Computed values

Q: What does PBEsol give for CrFeCo<sub>4</sub>Ge<sub>2</sub> (R-3m) (-2% biaxial strain in the (0001) plane)?
A: The largest local spin magnetic moment μ<sub>spin</sub> is 2.790 μ_B and the average in-plane stress (tensile positive) is -9.672 GPa.

Q: What does PBEsol give for PbCdSSe (R3m)?
A: The ΔE<sub>f</sub> is -0.51 eV atom⁻¹.